Simulation summary

(22-41)[1-100] symmetric tilt grain boundary in AlB2-type TiB2 / PBEsol + Landauer transport (remark: the same calculation in r2SCAN missed its lab check on pure metals' clean boundaries) / specific resistance 2.98 fΩ m² / mean electron reflection probability 50.5 % / Landauer conductance per area 0.1697 ×10¹⁵ S/m²
Cu(111) (clean surface), ordered monolayer of the alkyne C8H6 (R-C≡CH → RCC* + ½ H2, R = phenyl), surface density 5.21 molecules per nm², 2 in each cell / rev-vdW-DF2 / mean number of bonds to the surface 3.5 per molecule / mean bond length from the molecule's C to the surface's Cu 2.10 Å